Crystal  Space group  Method  Total magnetic moment per atom [μB per atom]
C₆H₁₀BaNiO₁₁  Cc  r2SCAN+U+rVV10  0.07
U₂CeRb₂S₆  C2/m  r2SCAN+rVV10  0.55
Ti₄MnS₈  C2/m  r²SCAN  0.07
Ce₂HCl₃  C2/m  r2SCAN+U  0.00
MnNiSe₂  P3̄m1  r²SCAN  0.75
RhLa₅Sb₂  Pnma  r2SCAN+rVV10  0.03
Co₃Y₄C₅  C2/m  r²SCAN  0.08
C₁₀H₁₂Cl₂CuO₆  C2/c  r2SCAN+rVV10  0.00
CrCuKF₆  P2₁/c  r2SCAN+U  0.00
Fe2NiAu  P4/mmm  r²SCAN  1.70
CeBaLiTe₃  Cmcm  r2SCAN+rVV10  0.00
SnYBa  P4/nmm  r²SCAN  0.00